{"formula": "SnLaTe₃", "sg": "C2/m", "xc": "DFT-HSE06", "calculated E_g (direct) [eV]": 0.52, "calculated band gap including spin-orbit coupling [eV]": 0.31, "calculated minimum direct band gap with spin-orbit coupling [eV]": 0.48}
{"formula": "Pu₂Rb₅F₁₂", "sg": "C2/m", "xc": "DFT-HSE06", "calculated E_g (direct) [eV]": 0.27}
{"formula": "CdNaK₂Cl₅", "sg": "Cmc2₁", "xc": "DFT-HSE06", "calculated E_g (direct) [eV]": 5.09, "calculated band gap including spin-orbit coupling [eV]": 5.08}
{"formula": "CsRbPd2O4", "sg": "Amm2", "xc": "DFT-HSE06", "calculated E_g (direct) [eV]": 0.36}
{"formula": "Bi₂Tl₃SbTe₆", "sg": "C2/m", "xc": "DFT-HSE06", "calculated E_g (direct) [eV]": 0.51, "calculated band gap including spin-orbit coupling [eV]": 0.14, "calculated minimum direct band gap with spin-orbit coupling [eV]": 0.24}
{"formula": "ZrInCuSe₂S", "sg": "Cmcm", "xc": "DFT-HSE06", "calculated E_g (direct) [eV]": 0.79, "calculated band gap including spin-orbit coupling [eV]": 0.78}
{"formula": "AgCaSb", "sg": "Pnma", "xc": "DFT-HSE06", "calculated E_g (direct) [eV]": 0.81, "calculated band gap including spin-orbit coupling [eV]": 0.32, "calculated minimum direct band gap with spin-orbit coupling [eV]": 0.72}
{"formula": "UTlCl₅", "sg": "C2/c", "xc": "r²SCAN+U", "calculated E_g (direct) [eV]": 1.94, "calculated band gap including spin-orbit coupling [eV]": 1.79}
{"formula": "BaSiTeO₆", "sg": "P3̄1c", "xc": "DFT-HSE06", "calculated E_g (direct) [eV]": 5.49, "calculated band gap including spin-orbit coupling [eV]": 5.33, "calculated minimum direct band gap with spin-orbit coupling [eV]": 5.48}
{"formula": "CoCuGeS₄", "sg": "Imma", "xc": "DFT-HSE06", "calculated E_g (direct) [eV]": 0.96, "calculated band gap including spin-orbit coupling [eV]": 0.94}
{"formula": "PtSrPoO₆", "sg": "P312", "xc": "DFT-HSE06", "calculated E_g (direct) [eV]": 2.72, "calculated band gap including spin-orbit coupling [eV]": 2.22, "calculated minimum direct band gap with spin-orbit coupling [eV]": 2.51}
{"formula": "Al₂Te₂IBr", "sg": "Cm", "xc": "DFT-HSE06", "calculated E_g (direct) [eV]": 2.80, "calculated band gap including spin-orbit coupling [eV]": 2.34, "calculated minimum direct band gap with spin-orbit coupling [eV]": 2.60}
{"formula": "Rb₂NaAl₂P₃O₁₂", "sg": "P2₁/c", "xc": "DFT-HSE06", "calculated E_g (direct) [eV]": 6.65, "calculated band gap including spin-orbit coupling [eV]": 6.65}
{"formula": "YTm₂HoN₄", "sg": "P2/m", "xc": "DFT-HSE06", "remark": "4f levels left out", "calculated E_g (direct) [eV]": 0.99}
{"formula": "Ni₃PoO₆", "sg": "R3", "xc": "DFT-HSE06", "calculated E_g (direct) [eV]": 1.40, "calculated band gap including spin-orbit coupling [eV]": 1.30}
{"formula": "NaHg2GaF8", "sg": "P2/m", "xc": "DFT-HSE06", "calculated E_g (direct) [eV]": 3.87, "calculated band gap including spin-orbit coupling [eV]": 3.76, "calculated minimum direct band gap with spin-orbit coupling [eV]": 3.76}
{"formula": "SnRbSbSe₃", "sg": "P2₁/m", "xc": "r²SCAN+rVV10", "calculated E_g (direct) [eV]": 0.95, "calculated band gap including spin-orbit coupling [eV]": 0.82}
{"formula": "FeCsAsF₆", "sg": "C2", "xc": "DFT-HSE06", "calculated E_g (direct) [eV]": 4.11}
{"formula": "UFr₂F₇", "sg": "C2/c", "xc": "DFT-HSE06", "calculated E_g (direct) [eV]": 3.49}
{"formula": "BiLa₃O₆", "sg": "R3̄", "xc": "DFT-HSE06", "calculated E_g (direct) [eV]": 3.97, "calculated band gap including spin-orbit coupling [eV]": 3.49, "calculated minimum direct band gap with spin-orbit coupling [eV]": 3.55}
{"formula": "YPm₂K₃Se₆", "sg": "C2/m", "xc": "DFT-HSE06", "remark": "4f levels left out", "calculated E_g (direct) [eV]": 3.14}
{"formula": "MgCa₂BaSi₂O₈", "sg": "P3̄m1", "xc": "DFT-HSE06", "calculated E_g (direct) [eV]": 6.59, "calculated band gap including spin-orbit coupling [eV]": 6.60}
{"formula": "Ca₆P₂NBr₃", "sg": "C2/m", "xc": "DFT-HSE06", "calculated E_g (direct) [eV]": 2.68, "calculated band gap including spin-orbit coupling [eV]": 2.56}
{"formula": "CrTlCs₂Br₆", "sg": "Fm3̄m", "xc": "DFT-HSE06", "calculated E_g (direct) [eV]": 2.55, "calculated band gap including spin-orbit coupling [eV]": 2.42}